Simulation summary

ordered Ge0.5Si0.5O2 in P21/c, No. 14, neutral vacant oxygen site (Va(O)) (next to 1 Ge and 2 Si), 36-atom supercell, referenced to the pure elements | MACE-MPA-0 (machine-learned potential) | defect formation energy: 5.28 eV
Fe in I4/mmm, No. 139, neutral iron vacancy (Va(Fe)), 32-atom supercell, referenced to the pure elements | PBE | defect formation energy: 2.06 eV [experimental value: Fe (α, Im-3m): vacancy formation energy 1.6 eV (ferromagnetic)]
NbSi2 in P3212, No. 153, neutral silicon-on-niobium antisite defect (Si(Nb)), Nb-rich limit, 27-atom supercell | MACE-MPA-0 (machine-learned potential) | defect formation energy: 4.80 eV
ordered Hf0.5Ti0.5N in P4/mmm, No. 123, neutral vacant titanium site (Va(Ti)), 32-atom supercell, referenced to the pure elements | PBEsol | defect formation energy: 2.88 eV
ordered Sn0.25Si0.25Ge0.5 in R3m, No. 160, neutral germanium-on-silicon antisite defect (Ge(Si)) (site 2 of 2), 32-atom supercell, referenced to the pure elements | PBEsol | defect formation energy: -0.13 eV
AlInPSb in R3m, No. 160, neutral aluminum-on-antimony antisite defect (Al(Sb)), 28-atom supercell, referenced to the pure elements | PBE | defect formation energy: 0.08 eV
NiCoSi4 in P4/mmm, No. 123, neutral carbon at an interstitial site (C(i)), 24-atom supercell, referenced to the pure elements | PBE (remark: doubtful: it includes the strain energy of another functional's geometry) | defect formation energy: 4.40 eV
Al2GaInO6 in R3, No. 146, neutral indium-on-aluminum antisite defect (In(Al)) (site 2 of 2), 40-atom supercell, referenced to the pure elements | PBEsol+D3(BJ) (remark: doubtful: it includes the strain energy of another functional's geometry) | defect formation energy: 4.06 eV